First-principles data

Crystal	Space group	System	Functional	Average electron effective mass [m_0]
In2GaAl3N6	Cm	-1.2% uniaxial strain along [100]	DFT-PBEsol	0.19
Cs$_{2}$RbBiF$_{6}$	Fm$\bar{3}$m	-	SCAN	0.96